binary-encounter-Bethe (BEB) theory on Hartree-Fock orbitals with an ωB97M-V threshold run on gaseous BCpMe2, name: (cyclopentadienyl)dimethylborane (remark: not checked against measurements) finished: total ionization cross section at an incident electron energy of 10 eV = 0.369 Å², total ionization cross section at an incident electron energy of 12 eV = 1.01 Å², total ionization cross section at an incident electron energy of 15 eV = 2.56 Å², total ionization cross section at an incident electron energy of 20 eV = 6.55 Å², total ionization cross section at an incident electron energy of 30 eV = 12.6 Å², total ionization cross section at an incident electron energy of 50 eV = 17.6 Å²